Simulation summary

According to r2SCAN, the (010) surface of PbFe2HfO6 (space group Pmn21) (11.1 Å film) (remark: not the ground state) has a total magnetic moment per atom of 1.0 μB/atom.
At the HISS level, Pd$_{5}$Ni(1 0 1) (space group P4/mmm) (5.3 Å film) shows a total magnetic moment per atom of 0.6 μB/atom.
According to optB86b-vdW, CaMnFeSi$_{2}$(1 0 0) (space group I$\bar{4}$m2) (7.7 Å film) has a total magnetic moment per atom of 0.8 μB/atom.
According to r2SCAN, Pt$_{4}$Ni(1 1 0) (space group I4/m) (8.6 Å film) has a total magnetic moment per atom of 0.4 μB/atom.
According to SOGGA, CaIrFeGe$_{2}$(1 0 0) (space group I$\bar{4}$m2) (6.1 Å film) has a total magnetic moment per atom of 0.4 μB/atom.
According to HSE06, Mn$_{5}$ZnGa$_{4}$(1 1 0) (space group P4/mmm) (7.6 Å film) has a total magnetic moment per atom of 2.0 μB/atom.
According to MS2, FeNi2O4 (space group Fd-3m) has a total magnetic moment per atom of 0.6 μB/atom.
According to rev-vdW-DF2+SOC, IrNi$_{3}$(1 1 0) (space group P4/mmm) (11.0 Å film) has a total magnetic moment per atom of 0.3 μB/atom.